{"formula": "TiSc2N3", "sg": "#164", "case": "constrained to the Sc2HfN3 lattice", "xc": "PBEsol+SOC", "near-Fermi-level density of states (DOS, window half-width ≈ 0.2 eV) [states/eV per atom]": 0.261}
{"formula": "CoPdPt2Ni4Ge2Si2", "sg": "I4mm", "xc": "DFT-PBEsol", "formation energy [eV/atom]": -0.5}